Zr2PtNiGe2 (space group R3m) | DFT-LDA | me* 1.37 mₑ